{"compound": "C15 NaPt₂", "method": "WC", "remark": "doubtful", "density of states within about 0.2 eV of the Fermi level [states/eV per atom]": 0.407}
{"compound": "ordered CdS₀.₈Te₀.₂", "space_group": "R3m", "method": "Stillinger-Weber (force field)", "remark": "without LO-TO splitting", "highest zone-center phonon [cm-1]": 372}
{"compound": "MgAg2GeSe4", "space_group": "I-42m", "method": "HSE06 hybrid DFT", "remark": "without LO-TO splitting", "highest zone-center phonon [cm-1]": 292}
{"compound": "Au₂CrO₂", "space_group": "P3̄m1", "system": "+1% biaxial strain in the (0001) plane", "method": "DFT (PBEsol)", "lowest optical phonon at the zone centre (negative if imaginary) [cm⁻¹]": 27.19}